TiSiC2 (space group No. 160)
functional: LAK
hole mass (harmonic mean over directions): 1.401 m_e

chalcopyrite BeGeN2
functional: MS1
hole mass (harmonic mean over directions): 0.545 m_e

ordered Mg0.5Hg0.5Te (space group No. 31)
functional: r2SCAN+SOC
hole mass (harmonic mean over directions): 0.191 m_e

ordered Cd0.5Hg0.25Zn0.25Se0.5S0.5 (space group No. 25)
functional: DFT (PBEsol)
hole mass (harmonic mean over directions): 0.136 m_e
shear modulus (Hill average): 18.68 GPa
Young's modulus (Hill average): 50.70 GPa
highest zone-centre vibration of the computed cell: 293.1 cm⁻¹
energy of mixing from Cd2HgZnSe4 and Cd2HgZnS4 in the Pmm2 structure: 8.150 meV/atom
Poisson's ratio (Hill average): 0.357